Calculated properties

low-density amorphous structure of InGaZnO4 at 5.53 grams per cubic centimetre, O atom (bonded to 1 In, 1 Ga and 1 Zn at 1.84 to 2.07 Å), defect-free, melt-quenched sample 4; r²SCAN with semicore states (remark: such values missed their lab check; a learned potential made the glass); ¹⁷O C_Q 4.82 MHz